Relaxed structures from a DFT study of the reaction MoO2Br2* + Si* → MoO2Br* + SiBr* on Si-terminated Mo3Si(110) precovered with 17.7 Si per nm²

They can include metastable forms and reference structures, such as a clean host or a free molecule. Learned potentials proposed many of the starting structures, and made any amorphous part.

A slab (Mo48Si48), relaxed in rev-vdW-DF2 with the first 32 atoms held:
96
Lattice="11.9807 0 0 -3.9936 11.2955 0 0 0 25" pbc="T T F"
Si 5.99 0 6
Si 9.984 1.412 6
Si 1.997 2.824 6
Si 5.99 4.236 6
Si -1.997 5.648 6
Si 1.997 7.06 6
Si 5.99 8.472 6
Si -1.997 9.884 6
Mo 0.499 0.706 6.865
Mo 3.494 0.706 6.865
Mo -0.499 3.53 6.865
Mo 8.486 3.53 6.865
Mo 4.493 6.354 6.865
Mo 7.488 6.354 6.865
Mo 0.499 9.178 6.865
Mo 3.494 9.178 6.865
Mo 7.987 0.706 7.729
Mo 5.99 2.118 7.729
Mo 3.994 3.53 7.729
Mo 1.997 4.942 7.729
Mo 0 6.354 7.729
Mo -1.997 7.766 7.729
Mo 7.987 9.178 7.729
Mo 5.99 10.589 7.729
Mo 1.498 2.118 8.594
Mo 10.483 2.118 8.594
Mo 6.489 4.942 8.594
Mo 9.485 4.942 8.594
Mo 2.496 7.766 8.594
Mo 5.491 7.766 8.594
Mo -1.498 10.589 8.594
Mo 1.498 10.589 8.594
Si 7.995 2.853 9.438
Si -0.007 4.226 9.448
Si 3.99 9.864 9.437
Si 0.009 0.008 9.455
Si 3.978 1.4 9.464
Si 4.011 5.67 9.466
Si 7.989 7.059 9.472
Si 0.02 8.491 9.461
Mo 6.514 0.747 10.264
Mo 9.467 0.687 10.298
Mo 5.448 3.49 10.283
Mo 2.521 3.566 10.293
Mo 1.469 6.293 10.292
Mo -1.439 6.421 10.293
Mo -2.513 9.133 10.313
Mo 6.514 9.206 10.303
Mo 10.008 3.55 11.15
Mo 1.991 0.694 11.183
Mo -0.001 2.129 11.178
Mo 8 4.969 11.182
Mo 6.017 6.376 11.244
Mo 3.986 7.753 11.225
Mo 1.991 9.191 11.19
Mo 0.003 10.599 11.201
Mo 7.534 2.246 12.031
Mo 4.44 10.5 12.028
Mo 3.531 4.988 12.13
Mo 7.587 10.667 12.088
Mo 4.407 2.063 12.182
Mo 0.492 4.852 12.186
Mo 8.435 7.724 12.199
Mo -0.444 7.837 12.165
Si -1.944 5.748 12.621
Si 1.998 2.839 12.748
Si 5.897 4.149 12.71
Si 1.882 6.984 12.689
Si 6.176 0.203 12.752
Si 6.097 8.649 12.779
Si -2.016 9.783 12.763
Si 9.789 1.147 12.881
Si 0.802 9.653 13.526
Si 3.305 0.394 13.628
Si 0.368 1.099 13.637
Si -0.964 3.145 13.552
Si 8.688 3.721 13.632
Si 4.761 6.59 13.55
Si 3.236 8.874 13.555
Si 7.328 5.865 13.661
Si 6.319 2.117 14.303
Si 2.201 5.202 14.319
Si 3.958 3.443 14.391
Si 8.049 9.5 14.383
Si 4.355 10.756 14.635
Si -1.166 6.431 14.694
Si 0.16 4.425 15.145
Si 8.553 7.285 15.071
Si 5.805 8.913 15.165
Si 1.767 2.353 15.282
Si 6.005 4.435 15.341
Si 2.339 7.44 15.305
Si -0.059 8.373 15.26
Si -1.734 10.307 15.34
Si 2.063 11.207 15.307
Si 4.751 6.84 15.917
